First-principles data

When the etch step (*O)3Si(CH3) + HF(g) + H2O(g) → (*O)3SiF + CH4(g) + H2O(g) (HF replacing CH3, with H2O as the proton's relay) on (101) surface of α-cristobalite SiO2 with a single-silanol density of 4.9 nm⁻² (1.63 nm² cell) is calculated with r2SCAN+rVV10, the highest occupied level of the slab (before the step, relative to vacuum) is -7.98 eV and the lowest unoccupied level of the slab (before the step, relative to vacuum) is -1.35 eV.